Computed values

- Ti9GeS16 [#164]: r2SCAN magnetization M 0.14 μB per atom
- Na5In2Ga3O10 [#12]: r2SCAN+rVV10 magnetization M 0.00 μB per atom
- Al3O4F [Cmcm]: PBE0 enthalpy of formation -3.16 eV per atom
- Mn3Pd6Bi [#11]: r2SCAN maximum atomic magnetic moment μ_max 4.16 μ_B, magnetic polarization J 0.00 T, unsigned degree of spin polarisation at EF 0.00 %, energy gain of the FM state over the most stable alternative spin configuration -129.7 meV per magnetic atom
- ordered Cs0.5K0.5Si [#142]: HSE06 calculated minimum vertical gap between the valence and conduction bands 1.78 eV, calculated band-gap energy (incl. SOC) 1.61 eV
- W2Co [P42/mnm], (111) surface: r2SCAN γ_surf 3.28 J/m²
- Ta4N3 [#166], (10-14) surface: r2SCAN work function Φ 4.03 eV
- Ag3SbSe4 [I-42m]: HSE06 with spin-orbit coupling calculated band gap 0.42 eV
- Zr2InC [#166], (10-17) surface: r2SCAN γ_surf 1.76 J/m²
- Co6Ga2N [#139]: r2SCAN maximum atomic magnetic moment μ_max 1.42 μ_B, magnetic polarization J 0.00 T, unsigned degree of spin polarisation at EF 0.00 %, energy gain of the FM state over the most stable alternative spin configuration -29 meV per magnetic atom
- GeAs [#160]: r2SCAN atomic volume 23.2 Å³ per atom
- Hf7Ti2Tl6 [#165]: r2SCAN enthalpy of formation 0.14 eV per atom
- PdRuSbTe3 [P21]: r2SCAN+rVV10 compression modulus 103 GPa
- Al2Hf3N6 [#166]: r2SCAN+rVV10 calculated density 9.10 g/cm3, decomposition energy ΔEd (compound minus competing phases) 113 meV/atom, E_coh per atom 6.86 eV per atom
- Ti2Sb3S4 [#2]: r2SCAN+D4 atomic volume 24.9 Å³ per atom
- Ca3Ag8NiV16O48 [#75]: r2SCANh enthalpy of formation -2.25 eV per atom
- Cd16Ge16N31H [#1]: r2SCANh calculated band gap 1.34 eV
- ordered FeSb0.5As1.5 [#4]: r2SCAN+rVV10 magnetization M 0.00 μB per atom
- Ag2CdGeS4 [I-4]: r2SCAN+rVV10 magnetization M 0.00 μB per atom
- Sc3ZrN4 [Pm-3m]: r2SCAN magnetization M 0.00 μB per atom
- PdIn14Ge6S28 [#2], (001) surface: r2SCAN γ_surf 0.18 J/m²
- Y9C3O2NF6 [#1], (001) surface: r2SCAN γ_surf 0.26 J/m²
- CsY2AsTe2 [#164]: an optimally tuned hybrid (PBE-based) SR exact-exchange weight from optimal tuning 36.2 %, WF spread Ω for the orbital used to tune the hybrid 3.49 Å²
- BaCaFeCu3As4 [#65]: r2SCAN surface energy of the most stable facet and termination 0.45 J/m²
- PdPtAu [P-3m1]: r2SCAN calculated density 17.38 g/cm3, decomposition energy ΔEd (compound minus competing phases) 46 meV/atom, E_coh per atom 4.40 eV per atom, electronic density of states at the Fermi level N(EF) 1.08 per eV per atom
- Cd6TiO8 [#225]: HSE06 calculated minimum vertical gap between the valence and conduction bands 1.67 eV, calculated density 7.02 g/cm3, decomposition energy ΔEd (compound minus competing phases) 39 meV/atom
- Zn2Ta2O7 [#2]: a learned potential, on a structure that the potential relaxed and DFT didn't volume of the MLFF-optimized structure without DFT optimization 12.39 Å³ per atom, MLFF formation energy E_form of the MLFF-optimised structure without DFT re-optimisation -2.643 eV per atom, ML-potential decomposition energy (negative if stable, structure relaxed by the potential and not by DFT) 4 meV/atom
- Ni2SiO4 [#74]: r2SCAN+U compression modulus 204 GPa [measured: Ni2SiO4 (spinel, Fd-3m): bulk modulus 227 GPa (isothermal, K' fixed at 4)]
- ScHfZrCo3Si3 [#33]: r2SCAN magnetization M 0.00 μB per atom
- NiCu4Zn [C2]: r2SCAN enthalpy of formation -0.06 eV per atom
- TiMoAl6 [Cmmm]: r2SCAN calculated band gap 0.00 eV
- LaNi2Si2O [#139]: r2SCAN magnetization M 0.00 μB per atom